| formula | space group | system | functional | remark | result |
|---|---|---|---|---|---|
| BaPtAs2 | Cmcm | structure optimized with r2SCAN, axes chosen so that b > a > c | r²SCAN+SOC + Boltzmann transport with a constant mean free path | the same calculation in r2SCAN missed its lab check; so anisotropic that a polycrystal's value can lie far from the mean | ordinary RH (B ∥ a, B → 0, 295 K) -8.05 ×10⁻¹⁰ m³/C; ordinary RH (B ∥ b, B → 0, 295 K) 1.78 ×10⁻¹⁰ m³/C; ordinary Hall coefficient R0 in the low-field limit (T = 295 K, H ∥ c, negative for electrons) 11.2 ×10⁻¹⁰ m³/C; orientation-averaged normal Hall coefficient at 295 K (low field, negative for n-type conduction) 1.66 ×10⁻¹⁰ m³/C |
| Langmuir–Hinshelwood step cyclo[CH(O)CHCH2CH2CHCH](a) + O(a) → cyclo[CH(O)CHCH2CHCHCH](a) + OH(a) over Ir(211) | - | - | r²SCAN+rVV10//rev-vdW-DF2 | the same calculation in rev-vdW-DF2 missed its lab check | ETS − EIS, with the reactants adsorbed separately as the initial state 1.35 eV |
| NH2* on (CH3)3CN-precovered Mo(110), 1.7 (CH3)3CN nm⁻² | - | 1.75 nm² surface supercell | RPBE//rev-vdW-DF2 | the same calculation in rev-vdW-DF2 missed its lab check on clean surfaces; the clean surface's cell may differ in width | adsorption energy penalty vs. the clean surface (positive = weaker binding) -0.01 eV |
| gas-phase dissociative ionization e⁻ + BCl2(OEt) → BCl2⁺ + OEt + 2 e⁻ | - | - | ωB97M-V//ωB97X-D3(BJ) | not checked against measurements; a structure keeps a stray imaginary mode | thermodynamic threshold energy at 0 K 13.05 eV |
| cleavage of the Ge–Si bond by aqueous NH2O⁻ in the GeH2(SiH3)-SiH3 cluster model of SiGe | - | 3 extra explicit H2O, [etchant] = 1 M, direct route, no adduct | ωB97M-V/SMD//B3LYP-D4 | this method missed its lab check; ωB97M-V's barriers for Ge and SiGe are far above those from measured etch rates | Gibbs free energy of activation ΔG‡ at 25 °C for the greatest climb from the reactants or any previously reached minimum 126.1 kJ/mol; per-bond log10 TST rate (rate in s⁻¹) for 1 M etchant at T = 25 °C -9.3; decimal logarithm of the second-order Eyring rate coefficient per bond in dm³ mol⁻¹ s⁻¹ at 25 °C and infinite dilution -9.3 |
| gas-phase electron-impact dissociative ionization AlH2I + e⁻ → H⁺ + AlHI + 2e⁻ | - | - | PBE0-D3(BJ)//ωB97X-D3(BJ) | not checked against measurements | thermodynamic threshold energy at 0 K 16.91 eV |
| SiO2/GaN(1-100) | - | model's 14 O atoms bonded to one Ga and one Si in the amorphous SiO2 in a stack | PBEsol on HSE06 geometries | atoms' shifts narrowly missed their lab check; one small model of the interface | mean O 1s chemical shift (initial state) from the average binding energy in the bulk-like region of the amorphous SiO2 -0.31 eV; lowest initial-state O 1s BE shift with respect to the average line position inside the a-SiO2 -0.71 eV; highest initial-state O 1s CLS from the average line in the interior of the amorphous SiO2 -0.14 eV |
| SrPtSn | Pnma | r2SCAN-relaxed structure, b < a < c | DFT (PBEsol) | - | specific Sharvin conductance, (111) plane 0.335 ×10¹⁵ S/m² |
| monoclinic As2Se3 | P21/c | N_Se defect, Wyckoff position 4e, coordinated by 2 As at 2.41 Å on average | r²SCAN+rVV10 | - | nearest-neighbour distance dNN of N (neighbour: As), charge +1 1.89 angstrom; N off-site displacement, q = +1 1.14 angstrom; nearest-neighbour distance dNN of N (neighbour: As), charge -1 1.76 angstrom; N off-site displacement, q = -1 0.54 angstrom |
| zinc-blende Si0.5Ge0.5 | - | C_i defect, an ordered alloy, charge +1, spin 1/2, about C2v symmetry, nucleus: Si with 4 Ge at 2.33 to 2.41 Å, 3.49 Å from the atom with the most spin, mean of 2 alike | r²SCAN on HSE06 geometries | sensitive to the k-mesh; rough, as it's sensitive to the k-mesh; the isotropic part lacks core polarization | ²⁹Si isotropic hf coupling (Axx + Ayy + Azz)/3 -37.1 MHz; axial spin-dipolar term b of the ²⁹Si A-tensor (A∥ = a_iso + 2b) -4.35 MHz |
| Ru(PhEt) adsorbed on Ru(10-11) | - | PhEt: ethylbenzene | r²SCAN+rVV10//rev-vdW-DF2 | the same calculation in rev-vdW-DF2 missed its lab check | ΔEf (vs. Ru(s), CH4(g), H2(g)) 6.65 eV |
| amorphous SiO2 with 4.1 OH per nm² | - | C6H6 adsorbed, 1.45 nm² cell | transition-state theory on ωB97M-V//r²SCAN+rVV10 | not checked against measurements; one patch of a glass that a learned potential made; the slab has a lower form | activation energy of non-dissociative desorption at 250 °C (Arrhenius) 0.59 eV; 150 °C rate constant for desorption as the intact molecule, as log10(k/s⁻¹) 8.0; 250 °C rate constant for desorption as the intact molecule, as log10(k/s⁻¹) 9.4; 350 °C rate constant for desorption as the intact molecule, as log10(k/s⁻¹) 10.3; 450 °C rate constant for desorption as the intact molecule, as log10(k/s⁻¹) 10.9 |